Simulation summary

Calculations on Ni7Cu3 (space group C2/m) with DFT (LDA) yield a magnetic moment of 0.30 μB per atom. In the lab, Cu0.3Ni0.7 (alloy) shows a saturation moment per atom of 0.17 μB (150 K, 23.4 nm thick film, at 4.5 kOe, polarized neutron reflectometry). With DFT (r2SCAN), we obtain for Nb7Mn6 (space group No. 166) (remark: doubtful: two programs disagree under PBEsol) a magnetic moment of 0.83 μB per atom. With DFT (LDA), we obtain for a 2D slab of CrSeBr (space group No. 156) (3-layer slab) a magnetic moment of 1.00 μB per atom. With optB88-vdW, we obtain for a (110) slab of NiMoO4 (space group No. 63) (film thickness 9.4 Å) (remark: doubtful: the run may have ended in a false, metastable or unconverged electronic or spin state) a magnetic moment of 0.50 μB per atom.